Computed values

formula, functional, remark, result
"isolated Sc atom on defective free-standing ML 1H-MoSe2 (one V_Se, upper Se sublayer)", rev-vdW-DF2 on r2SCAN+rVV10 geometries, not checked against measurements, "permeation barrier through the sheet from the upper side, relative to the adsorption site where the atom lands 3.76 eV; bottom-to-top penetration barrier (E_b) from the as-landed adsorbed state 1.05 eV"
single Bi atom on freestanding pristine monolayer 1T-PtS2, rev-vdW-DF2 on r2SCAN+rVV10 geometries, not checked against measurements, out-of-plane migration barrier through the layer from the landing site 2.64 eV
lone Zn atom on a substrate-free pristine 1H-MoSe2 single layer, rev-vdW-DF2 on r2SCAN+rVV10 geometries, not checked against measurements, out-of-plane migration barrier through the layer from the landing site 3.78 eV
one Sn atom on free-standing monolayer 1T-SnS2 with one S vacancy in the upper face, rev-vdW-DF2 on r2SCAN+rVV10 geometries, not checked against measurements, "permeation barrier through the sheet from the upper side, relative to the adsorption site where the atom lands 2.34 eV; bottom-to-top penetration barrier (E_b) from the as-landed adsorbed state 2.40 eV"
"isolated Cs atom on defective free-standing ML 1H-TaS2 (one V_S, upper S sublayer)", rev-vdW-DF2, not checked against measurements, "permeation barrier through the sheet from the upper side, relative to the adsorption site where the atom lands 8.37 eV; bottom-to-top penetration barrier (E_b) from the as-landed adsorbed state 8.33 eV"
"one Mo atom on free-standing pristine graphene, at 6% biaxial tension", HSE06+rVV10 on r2SCAN+rVV10 geometries, not checked against measurements; assumes that the spin changes freely, out-of-plane migration barrier through the layer from the landing site 3.39 eV
"one V adatom on free-standing graphene with a H-saturated four-atom hole (one C and its three neighbours removed), one H per each of 6 edge atoms", r2SCAN+rVV10, not checked against measurements; may not be converged; leaving the opening costs more, out-of-plane migration barrier through the layer from the landing site 0.43 eV
one Mo atom on free-standing monolayer 1H-MoSe2 with a vacancy of one Mo and all its six Se neighbours, RPBE on r2SCAN+rVV10 geometries, not checked against measurements; the empty opening is metastable; leaving the opening costs more, out-of-plane migration barrier through the layer from the landing site 0.84 eV; ΔE‡ for passage through the sheet from the most stable site 0.89 eV
lone K atom on a substrate-free pristine 1H-MoTe2 single layer, HSE06+rVV10 on r2SCAN+rVV10 geometries, not checked against measurements, out-of-plane migration barrier through the layer from the landing site 5.15 eV
single Zr atom on free-standing graphene with a C monovacancy whose 3 edge atoms are substituted by N, HSE06+rVV10 on r2SCAN+rVV10 geometries, not checked against measurements; leaving the opening costs more, out-of-plane migration barrier through the layer from the landing site 2.21 eV
one Ag atom on a free-standing h-BN monolayer with a four-atom vacancy (one B atom plus its three nearest neighbors removed), RPBE on r2SCAN+rVV10 geometries, not checked against measurements; leaving the opening costs more, out-of-plane migration barrier through the layer from the landing site 0.25 eV
lone Nb atom on a substrate-free pristine 1H-MoSe2 single layer, HSE06+rVV10 on r2SCAN+rVV10 geometries, not checked against measurements; a trap on the path costs more to leave; assumes that the spin changes freely, out-of-plane migration barrier through the layer from the landing site 0.72 eV
one Pb atom on unsupported monolayer h-BN with one missing B atom, RPBE on r2SCAN+rVV10 geometries, not checked against measurements; leaving the opening costs more, out-of-plane migration barrier through the layer from the landing site 4.47 eV
one Na atom on free-standing graphene with a divacancy, HSE06+rVV10 on r2SCAN+rVV10 geometries, not checked against measurements, out-of-plane migration barrier through the layer from the landing site 4.24 eV
one Rh atom on unsupported monolayer h-BN with one missing N atom, HSE06+rVV10 on r2SCAN+rVV10 geometries, not checked against measurements; leaving the opening costs more, "permeation barrier through the sheet from the upper side, relative to the adsorption site where the atom lands 4.31 eV; bottom-to-top penetration barrier (E_b) from the as-landed adsorbed state 4.31 eV"
Bi adatom on free-standing DV-graphene with 4 rim C atoms exchanged for O, HSE06+rVV10 on r2SCAN+rVV10 geometries, not checked against measurements; assumes that the spin changes freely, out-of-plane migration barrier through the layer from the landing site 2.33 eV